Simulation summary

* NiZnGa2 [P-3m1]: PBEsol lattice constant a 3.860 Å, lattice constant c 4.799 Å, density 7.065 g/cm³, mean distance to the nearest neighbour 2.406 Å, shortest distance between two atoms 2.400 Å
* mercury zinc telluride (Hg2ZnTe3) [Cm, #8]: PBE lattice constant a 7.966 Å, lattice constant b 13.78 Å, lattice constant c 4.571 Å
* Ta4Co6RhCu intermetallic [Cm, #8], Fe dopant on a Co site (site 1 of 4), with 16.7% iron: PBEsol lattice constant a 8.344 Å, lattice constant b 4.776 Å, lattice constant c 7.700 Å, mean distance from the doped site to its 12 nearest neighbours 2.578 Å, change in volume per atom 0.464 %
* CoNiCu [P3m1]: PBE lattice constant a 2.504 Å, lattice constant c 6.207 Å, density 8.930 g/cm³, mean distance to the nearest neighbour 2.473 Å, shortest distance between two atoms 2.457 Å
* Ge6Si [Cm, #8], As dopant on a Si site (site 2 of 2), 1 out of 6: PBE lattice constant a 7.041 Å, lattice constant b 4.072 Å, lattice constant c 23.23 Å, mean distance from the doped site to its 4 nearest neighbours 2.558 Å, change in volume per atom 0.962 %
* anatase-type ZrO2 [I41/amd], Ti substituting for Zr, 1 in 10: PBEsol lattice constant a 3.975 Å, lattice constant c 10.56 Å, mean distance from the doped site to its 6 nearest neighbours 1.981 Å, change in volume per atom -2.080 %
* molybdenum aluminum germanide (MoAlGe) [P3_212, #153], Ga dopant on a Ge site, 1 out of 9: PBEsol lattice constant a 4.807 Å, lattice constant c 6.660 Å, mean distance from the doped site to its 10 nearest neighbours 2.712 Å, change in volume per atom 0.151 %
* Y2PCl3 [P4/mmm, #123], Te dopant on a P site, 1 out of 4: PBEsol lattice constant a 5.558 Å, lattice constant c 5.224 Å, mean distance from the doped site to its 4 nearest neighbours 2.954 Å, change in volume per atom 3.096 %
* sodium protactinium fluoride (Na3PaF8) [I4/mmm, #139], Cd dopant on a Na site (site 1 of 2), 1 out of 6: PBEsol lattice constant a 5.471 Å, lattice constant c 10.93 Å, mean distance from the doped site to its 8 nearest neighbours 2.332 Å, change in volume per atom 1.257 %
* ordered Hg0.2Zn0.8Te [R3m, #160], Al dopant on a Zn site (site 4 of 4), with 25% aluminum: PBE lattice constant a 4.542 Å, lattice constant c 53.65 Å, mean distance from the doped site to its 4 nearest neighbours 2.723 Å, change in volume per atom 3.359 %
* ordered AlP0.2As0.8 [Cm, #8]: PBE lattice constant a 6.964 Å, lattice constant b 4.021 Å, lattice constant c 16.58 Å
* nickel boride (Ni2B) [I4/mcm, #140]: PBEsol lattice constant a 4.921 Å, lattice constant c 4.209 Å, density 8.352 g/cm³, mean distance to the nearest neighbour 2.109 Å, shortest distance between two atoms 2.105 Å; vs lab value: a = 4.989, c = 4.246 Å (CuAl2 type, X-ray powder diffraction), density 7.9 g/cm³ (CuAl2 type)